First-principles data

Task: estimate the scalar-relativistic r²SCAN result for a single gas-phase pair of neutral F and As atoms (different orbitals for different spins, lowest state found).
Answer: ⟨S²⟩ value at R = 1 Å 2.01, ⟨S²⟩ value at R = 1.1 Å 2.01, ⟨S²⟩ value at R = 1.2 Å 2.01, ⟨S²⟩ value at R = 1.3 Å 2.01, ⟨S²⟩ value at R = 1.4 Å 2.01 and ⟨S²⟩ value at R = 1.5 Å 2.01

Q: What does binary-encounter-Bethe (BEB) theory on Hartree-Fock orbitals with an ωB97M-V threshold give for gaseous GaMe2F (name: fluorodimethylgallium) (remark: not checked against measurements)?
A: The total electron-impact ionization cross section at 100 eV is 9.24 Å², the total electron-impact ionization cross section at 200 eV is 7.80 Å², the total electron-impact ionization cross section at 500 eV is 4.91 Å² and the total electron-impact ionization cross section at 1000 eV is 3.10 Å².

Q: What does rev-vdW-DF2 give for monolayer GaSe-type AlS on a polar monolayer of CuInP2S6 (√3×√3 on 1×1 cells, rotated by 30°, the polar layer strained to fit, the polar layer's dipole towards GaSe-type AlS, which lies on its side with the Cu) (remark: not checked against measurements)?
A: The interlayer cohesive energy is 17.85 meV/Å^2, the perpendicular distance between facing atomic planes of neighbouring layers is 3.160 Å and the V(top vacuum) − V(bottom vacuum) is 0.501 V.

Q: What does PBEsol on r²SCAN+rVV10 geometries give for a free-standing (-101) film of 8 cation layers cut from monoclinic (P21/c) Hf0.5Zr0.5O2 (Hf and Zr in alternate planes, with 3 HCl taken up on each face per 35 Å² cell) (remark: not checked against measurements)?
A: The surface formation energy (mean of both faces, relative to the crystal and free HCl at 0 K) is -0.3 J m⁻², the excess energy over the bulk monoclinic (P21/c) polymorph and free HCl molecules at 0 K is -86.1 meV per cation and the average adsorption energy E_ads per HCl molecule, referenced to the clean slab (negative if favourable) is -1.252 eV.

Task: estimate the CCSD(T)//ωB97X-D3(BJ) result for the gas-phase dissociation BH2(CO) → BH2 + CO (remark: not checked against measurements).
Answer: energy required to break the bond at T = 0 K 2.09 eV

Task: estimate the B3LYP-D4/C-PCM result for the second intermediate in the aqueous cleavage of the Si-N bond of Si(NH2)3-NH2 (a cluster model of silicon nitride) by water (3 further explicit waters, in pure water, associative path; at this point: adduct).
Answer: r(Si–N_leaving) 2.085 Å, new-bond length d(Si–O) 1.757 Å and new bond–leaving group bond angle 177 deg

Q: What does r²SCAN on r²SCAN+rVV10 geometries give for an N atom (bonded to 2 C and Hf, and to Si of the surface; one of 2 alike) of intact adsorbed HfCp(NMe2)3 on dried amorphous SiO₂ surface with strained, exposed Si and a free OH density of 1.4 nm⁻² (θ = 0.69 nm⁻²) (remark: one small patch, and a learned potential made the glass; the surface is metastable, as it has a lower form; partly dissociated, with a bond stretched by over 18%)?
A: The ground-state q_Bader(N) is -1.45 e, the Bader atomic charge q(N) in the core-hole final state, hole charge counted is -1.28 e, the Bader electron gain ΔN of the adsorbate in response to core ionization (overestimates the transferred charge) is 0.16 and the range of initial-state N 1s core-level shifts among like atoms (max − min) is 0.24 eV.

Task: estimate the r²SCAN+rVV10 result for SiH₂Cl₂/TiN(111) (Ti-terminated, clean) (coverage 1.08 per nm², reacted: split into SiH2 (on Ti) and 2 × Cl (on Ti), 2 Si-Cl bonds opened) (remark: this method missed its lab check; the slab's magnetism is unchecked; the slab's magnetism is probably much exaggerated; other products may be lower).
Answer: reactive adsorption energy from the gas (negative if exothermic) -6.63 eV

Task: estimate the ωB97M-V//PBE0-D3(BJ) result for the gas-phase reaction BiH2(NHtBu) → BiH2(NH2) + Me2C=CH2 (remark: not checked against measurements).
Answer: 298 K reaction enthalpy 63.5 kJ mol⁻¹, Gibbs energy change on reaction at 298 K and 1 bar 9 kJ mol⁻¹, Gibbs energy change on reaction at 500 K and 1 bar -29 kJ mol⁻¹ and Gibbs energy change on reaction at 700 K and 1 bar -66 kJ mol⁻¹

Q: What does ωB97M-V/SMD//B3LYP-D4 give for the aqueous cleavage of the Si-N bond of Si(NH2)3-N(SiH3)2 (a cluster model of silicon nitride) by acid hydrolysis with H3O⁺ (3 further explicit waters, etchant at 1 mol/L, associative path) (remark: this method missed its lab check; probably overstates the barrier, as another protonated group would leave first; ωB97M-V's Si-N barriers are far below those from measured etch rates)?
A: The gas-phase ΔE_el part of the activation Gibbs energy at 25 °C is 58.8 kJ mol⁻¹, the continuum solvation correction ΔΔG_solv to the free-energy barrier at 25 °C is 24.3 kJ mol⁻¹, the zero-point energy contribution to the Gibbs free energy of activation at 25 °C is -10.1 kJ mol⁻¹, the thermal enthalpy correction to ΔG‡ (excluding ZPE) at 25 °C is -4.6 kJ mol⁻¹ and the ΔG‡ − ΔH‡ at 25 °C (entropic term, −TΔS‡) is 11.8 kJ mol⁻¹.

Q: What does r²SCAN+rVV10//rev-vdW-DF2 give for the elementary step CH₃CH₂I* → CH₂CH₂I* + H* on EtCp-covered Ru(0001) (1.9 EtCp nm⁻²) (in-plane cell area 1.59 nm²) (remark: the same calculation in rev-vdW-DF2 missed its lab check on clean surfaces' barriers; the saddle is mainly another motion than the bond's breaking; a reactant or product has no intact minimum; further bonds break past the saddle)?
A: The activation energy from the adsorbed reactant is 0.08 eV.

Q: What does PBEsol give for Er-doped tetragonal (P42/nmc) ZrO₂ with Er on 6.25% of cation sites and compensating vacancies on 1.56% of O sites (+2% biaxial strain relative to the polar phase's (111) plane, lowest-energy orientation for this phase, one Zr₃₀Er₂O₆₃ SQS cell) (remark: not checked against measurements; the tetragonal cell is distorted, and is tetragonal only on average)?
A: The smallest of the three pseudocubic lattice parameters is 5.112 Å, the intermediate axis length of the pseudocubic unit cell is 5.131 Å and the longest edge of the pseudocubic cell is 5.221 Å.

Q: What does r²SCAN molecular dynamics give for the recoil ejection of F from the surface of fluorinated monoclinic HfO2(001), with 7.6 bridging F per nm² (kick 25° from the outward normal at a random open azimuth to the F atom, which has 2 F-Hf bonds to the surface and is outermost, 1.06 nm² cell at 0 K, one trajectory after a recoil of 9.732 eV) (remark: the fragment may still share charge with the slab where its flight was stopped)?
A: The out-of-plane kinetic energy of the fluorine atom at 6.46 fs is 6.87 eV, the out-of-plane kinetic energy of the fluorine atom at 12.52 fs is 5.38 eV, the out-of-plane kinetic energy of the fluorine atom at 19.29 fs is 4.15 eV, the out-of-plane kinetic energy of the fluorine atom at 28.14 fs is 3.13 eV, the out-of-plane kinetic energy of the fluorine atom at 37.97 fs is 2.45 eV and the out-of-plane kinetic energy of the fluorine atom at 47.07 fs is 2.10 eV.

Q: What does scalar-relativistic r²SCAN give for an isolated pair of neutral Ca and Pt atoms (lowest electronic state found, relative to the separate atoms) (remark: not checked against measurements)?
A: The interaction energy ΔE_int at 0.7 Å is 673.4 eV, the interaction energy ΔE_int at 0.8 Å is 393.0 eV and the interaction energy ΔE_int at 0.9 Å is 234.8 eV.

Task: estimate the r²SCAN+rVV10 result for the reaction Si-H + H2O → Si-OH + H2 of one molecule with one Si-H bond in amorphous silicon nitride with 20 at.% incorporated H (SiN:H, simulated as Si₄₄N₆₂H₂₆) (at one typical bond of length 1.48 Å, where the Si under attack is bound to H at 1.48 Å and three N at 1.74, 1.75 and 1.78 Å, and the departing H to 1 Si) (remark: this method missed its lab check on reaction energies; the glass is a bond-switching model).
Answer: reaction free energy ΔG (T = 25 °C, p = 1 bar for each gas, byproduct desorbed into the gas) -1.18 eV, reaction free energy ΔG (T = 400 °C, p = 1 bar for each gas, byproduct desorbed into the gas) -1.06 eV and reaction free energy ΔG (T = 900 °C, p = 1 bar for each gas, byproduct desorbed into the gas) -0.95 eV

Q: What does PBEsol give for Co at the Σ7 symmetric tilt GB with (321) boundary plane and [1̄11] rotation axis in fcc Cu (one impurity atom per 0.96 nm²) (remark: only its sign in r2SCAN was checked against measurements)?
A: The Rice-Wang ΔW_sep per solute, most favorable free-surface site on either side of the fracture (< 0 embrittling) is -0.04 eV.

Q: What does HSE06 give for (Si, Sn) co-doped monoclinic ZrO₂ (P21/c) with 6.25% Si and 6.25% Sn on the cation sites (stress-free, Zr₂₈Si₂Sn₂O₆₄ SQS supercell, one configuration) (remark: not checked against measurements; a more distorted form of the stress-free monoclinic phase is lower)?
A: The average high-frequency dielectric constant ε_∞ is 4.41.

Task: estimate the r2SCAN result for an interstitial Zn atom in C40 molybdenum disilicide (remark: may be far off, from a poor partition).
Answer: net atomic charge of Zn from Bader analysis, defect charge state +2 -1.34 e and net atomic charge of Zn from Bader analysis, defect charge state 0 -1.25 e

Q: What does B2GP-PLYP-D3(BJ)//ωB97X-D3(BJ) give for the reaction CrF₂(g) + e⁻ → CrF⁺(g) + F(g) + 2e⁻ (remark: not checked against measurements)?
A: The thermochemical onset at 0 K is 13.11 eV.

Q: What does LAK on r²SCAN geometries give for a Ga atom (neighbours O at 1.80, 1.85, 1.91 and 1.92 Å; nearest metal Zn at 2.81 Å; 4.33 Å from the defect) at an O vacancy (charge +1; the missing O was bonded to 3 In; nearest metals In at 2.0 Å, In at 2.3 Å, In at 2.4 Å, Ga at 3.3 Å and Ga at 3.7 Å) in amorphous InGaZnO4 of low density (4.75 g/cm³) (remark: a learned potential made the glass; this form is never the stable one in HSE06)?
A: The s-orbital spin population in the atom's PAW sphere is 0.005 electrons, the p spin population ρ_p inside the atom's PAW sphere is 0.008 electrons and the d-orbital spin population in the atom's PAW sphere is 0.002 electrons.

Q: What does rev-vdW-DF2 give for the elementary step CH₂CN* + * → CHCN* + H* on W(110) (remark: not checked against measurements)?
A: The reaction energy with each species adsorbed separately is -0.27 eV.

Q: What does PBEsol give for the band of the umbrella of CH3 bonded to Si (3 modes per cell) at the reacting site after the step N-H* + SiMe3Cl → N-SiMe3* + HCl on β-Si₃N₄(0001) (NH₂: 6.0 nm⁻², NH: 6.0 nm⁻²) (in-plane cell area of 1.5 nm²) (remark: not checked against measurements; the product may have lower forms)?
A: The out-of-plane IR intensity per cell is 16 km/mol.

Task: estimate the HSE06 result for an O vacancy in amorphous In-Ga-Zn oxide (In:Ga:Zn = 2:1:1) (mean over 3 sites with 2 In + 1 Ga around the O site) (remark: a learned potential made the glass; not checked against measurements; the RPA puts such levels lower in energy; some of its traps are shallow in r2SCAN, and may ionise in a larger cell).
Answer: transition level ε(+2/0) measured down from the CBM 0.14 eV, (+2/0) charge transition level below the conduction band minimum, after any downhill hop in each charge state -0.27 eV and E_CBM − E(+2/0) with both charge states at the same site 0.14 eV

Q: What does scalar-relativistic LDA give for an isolated pair of neutral V and Xe atoms (lowest electronic state found, relative to the separate atoms) (remark: not checked against measurements)?
A: The interaction energy ΔE_int at 0.7 Å is 640.7 eV, the interaction energy ΔE_int at 0.8 Å is 404.7 eV, the interaction energy ΔE_int at 0.9 Å is 266.7 eV, the interaction energy ΔE_int at 1 Å is 177.2 eV, the interaction energy ΔE_int at 1.1 Å is 117.1 eV and the interaction energy ΔE_int at 1.2 Å is 78.63 eV.